When the reaction Ru(chd)(CO)3 → Ru(chd)(CO)2* + CO (Ru(chd)(CO)3 = tricarbonyl(1,3-cyclohexadiene)ruthenium) on SiOCH model surface of methylated a-SiO<sub>2</sub> (2.8 Si-CH<sub>3</sub>/nm², 1.4 OH/nm²) (1.45 nm² supercell, gas pressure 10 Pa) is calculated with transition-state theory on HSE06-D3(BJ)//r²SCAN+rVV10 (remark: r2SCAN+rVV10 missed its lab check on sticking probabilities; one patch of a glass that a learned potential made; the slab may have a lower form; with estimated vibrations), the lg(r<sub>net</sub> / s⁻¹) per site, competing pathways excluded, T = 150 °C is -13.1, the lg(r<sub>net</sub> / s⁻¹) per site, competing pathways excluded, T = 250 °C is -10.9, the lg(r<sub>net</sub> / s⁻¹) per site, competing pathways excluded, T = 350 °C is -9.4 and the lg(r<sub>net</sub> / s⁻¹) per site, competing pathways excluded, T = 450 °C is -8.2.